Calculated properties

amorphous InGaZnO<sub>4</sub> cooled from the melt at 3 K/ps, O atom (bonded to 1 In, 2 Ga and 1 Zn; 2.71 Å from the defect) at an O vacancy holding one H (charge -1; as H on metal; the missing O was bonded to 1 In, 1 Ga and 1 Zn; nearest metals In at 1.7 Å, Ga at 1.8 Å, Zn at 2.1 Å, Zn at 2.8 Å and Ga at 3.1 Å) by r²SCAN (remark: not checked against measurements; a learned potential made the glass; metals trap two of the electrons, and in HSE06 such forms are almost never as stable as charge +1; without the cell's charged background, about 0.2 eV higher per unit of positive charge; with the core hole its sign may differ) -> initial-state oxygen 1s core-electron binding energy minus its mean value in the film without defects 0.25 eV, defect-induced initial-state shift in the O 1s binding energy of the same atom -0.04 eV